We ran RPBE ΔSCF on r2SCAN+rVV10 geometries on a surface Cu atom (bonded to 9 Cu, and to O of the adsorbate; 0.1 Å above the adsorbate-free surface's top heavy atom) beside intact adsorbed SiPh(OMe)3 on pristine copper (111) substrate (surface coverage 0.67 nm⁻²) (remark: its lab check passed, but had no case like this) and found that its core-level Cu 2p3/2 binding energy (from the Fermi level, calibrated to one measured line) is 932.51 eV and its core-level Cu 2p3/2 binding-energy shift (relative to the substrate's own line) is -0.30 eV.

When a surface Cu atom (bonded to 2 H and O, and to C of the adsorbate; 0.6 Å below the adsorbate-free surface's top heavy atom) beside reacted AlMe2(OiPr) (split into C4H10AlO (on Cu and O) and CH3 (on O)) on bare Cu2O(111) (coverage 0.81 per nm²) is calculated with PBEsol ΔSCF on r2SCAN+rVV10 geometries (remark: its lab check passed, but had no case like this; another termination may be more stable; the surface is metastable, as it has a lower form; includes a rearrangement of the slab; its calibration, in a metal, may not carry over; other products may be lower; less sure for a transition metal in a compound), the core-level Cu 2p3/2 binding energy (from the vacuum level of the adsorbate-free surface, calibrated to one measured line) is 937.99 eV.